Crystal  System  Functional  Remark  Transition-state Bader charge of the reacting Si atom [e]  Transition-state Bader charge of the reacting O atom [e]  Transition-state Bader charge of the reacting Mo atom [e]  Transition-state Bader charge of the reacting Cl atom [e]
amorphous SiO₂ surface with an OH density of 4.1 nm⁻²  reaction [CHO2]* + MoO2Cl2 → Cl* + [CHO2]MoO2Cl at a full inhibitor layer of HCOOH (bound by HCOOH + OH* → CHO2* + H2O; 4.1 per nm²), less one molecule per cell,, 1.45 nm² supercell  r2SCAN+rVV10  one patch of a glass that a learned potential made; the slab has a lower form  3.29  -1.32  2.57  -0.65